Simulation summary

KBaFeRu3As4 (Pmm2); r2SCAN; E_f: -0.59 eV per atom
NiSb3O6 (P1); r²SCAN+U+rVV10; E_f: -1.35 eV per atom
Nb₂Ba₂O₅ (I4/mmm); r2SCAN; E_f: -2.85 eV per atom
ordered Mg₀.₆Zn₀.₄O (C2/m); r2SCAN; E_f: -2.40 eV per atom
Ni₄SrSi (Pnma); r2SCAN; E_f: -0.25 eV per atom
Na₂SiO₃ (Cmc2₁); SCAN; E_f: -2.58 eV per atom [lab value: formation enthalpy -1561.5 kJ/mol (orthorhombic, 298 K)]
Al₈Fe₇ (P4/mmm); r2SCAN; E_f: -0.19 eV per atom
RuZnF₇ (P2₁2₁2₁); r²SCAN+rVV10; E_f: -2.16 eV per atom
Ti₃ScO₆ (C2/m); r²SCAN+U; E_f: -3.32 eV per atom
Fe₃Mn₄Mo (Fmmm); r2SCAN; E_f: 0.17 eV per atom
LuSbO₄ (P2₁/c), no spin; r2SCAN; E_f: -2.60 eV per atom
AuCuAgNaS₂ (P2/c); HSE06; E_f: -0.49 eV per atom
HfN (R-3m); r2SCAN; E_f: -1.88 eV per atom [lab value: HfN (Fm-3m): formation enthalpy -368.84 kJ/mol (298 K)]
Mn2VS4 (P4122); r²SCAN+rVV10; E_f: -1.07 eV per atom
ordered In₀.₅Ga₁.₅S₃ (P3₁); r²SCAN+rVV10; E_f: -0.79 eV per atom
Pd₂FeGe₃ (Pnma); r2SCAN; E_f: -0.24 eV per atom
FeZnGaGe (P21/c); r2SCAN; E_f: 0.02 eV per atom
TiAsPSe₆ (R3); r2SCAN; E_f: -0.46 eV per atom
Pd₂Fe (Cmmm); r2SCAN; E_f: -0.14 eV per atom
ZrSc₂SiP₂S₁₂ (P1̄); r²SCAN+rVV10; E_f: -1.15 eV per atom
tetragonal FeSi₂; OFR2; E_f: -0.33 eV per atom [lab value: formation enthalpy -77.8 kJ/mol (tetragonal)]
KTP-type NaVPO₄F; r²SCAN+U; E_f: -2.69 eV per atom
BaRuF5 (P212121); r2SCAN; E_f: -2.92 eV per atom
Al₄LaSi₃ (C2/m); r2SCAN; E_f: -0.20 eV per atom